Simulation summary

Task: estimate the HSE03 result for In3TiZr4 in No. 139.
Answer: density of states within about 0.2 eV of the Fermi energy 0.827 states/eV per atom

Task: estimate the r2SCAN meta-GGA result for ZnRhRuTi in No. 216.
Answer: lattice constant a 6.051 Å, mass density 9.510 g cm⁻³, mean nearest-neighbour distance 2.620 Å and minimum distance between any two atoms 2.620 Å

Q: What does HSE06 hybrid DFT give for In4Al2P2Sb3As in Pm?
A: The median optical excitation energy is 4.019 eV.

Task: estimate the r2SCAN meta-GGA result for the (010) facet of CsO3 in No. 14 (t_film = 9.0 Å) (remark: doubtful: the cell's symmetry or starting geometry may have kept it from a lower structure).
Answer: electron work function 4.01 eV

Task: estimate the DFT (PBEsol) result for the (010) facet of NiHf2GeSi in No. 12 (t_film = 5.8 Å).
Answer: density of states within about 0.2 eV of the Fermi energy 0.877 states/eV per atom

Task: estimate the MS-B86bl result for As substituting for In in L12 Pt3In in Pm-3m (25% As).
Answer: density of states within about 0.4 eV of the Fermi energy 0.558 states/eV per atom

Q: What does vdW-DF give for the (100) facet of Zn2Ni6Pt in No. 12 (t_film = 3.8 Å)?
A: The net magnetization is 0.41 μB per atom.

Task: estimate the HLE17 result for a sheet of CrSeI in Pmmn (3 layers) (remark: doubtful).
Answer: electron work function 7.16 eV

Q: What does HSE06 hybrid DFT give for the (100) facet of ordered In0.6Ga0.4Sb in No. 119 (t_film = 6.7 Å)?
A: The electron affinity is 4.33 eV.

Q: What does DFT (PBEsol) give for the (100) facet of AlB2N2P in No. 119 (t_film = 8.9 Å)?
A: The E_vac − E_VBM is 4.27 eV.

Task: estimate the DFT (PBEsol) result for ordered Mg0.8Zn0.2Cu in No. 123.
Answer: density of states within about 0.4 eV of the Fermi energy 0.282 states/eV per atom

Task: estimate the HSE06 hybrid DFT result for a substitutional Sb impurity in fcc Pd (1 in every 27 substituted).
Answer: density of states within about 0.4 eV of the Fermi energy 1.153 states/eV per atom

Q: What does r2SCAN+D3(BJ) give for MoTiS2SeTe in No. 6?
A: The density of states within about 0.4 eV of the Fermi energy is 0.506 states/eV per atom.

Task: estimate the HSE06 hybrid DFT result for a neutral Co self-interstitial in Al5Co in No. 140 (24-atom simulation cell, Al-rich chemical potentials) (remark: doubtful: it includes the strain energy of another functional's geometry).
Answer: E_f 1.03 eV

Task: estimate the r2SCAN meta-GGA result for Ti3Pd2Al2 in R-3m.
Answer: density of states within about 0.4 eV of the Fermi energy 0.520 states/eV per atom, spin polarization P close to the Fermi level 25.10 % and maximum local spin moment 1.292 μ_B

Task: estimate the PET-OMat-S (machine-learned potential) result for a neutral Ga-on-La antisite in La2AuGa7 in P-4m2 (30-atom cell, from the pure elements).
Answer: E_f 3.18 eV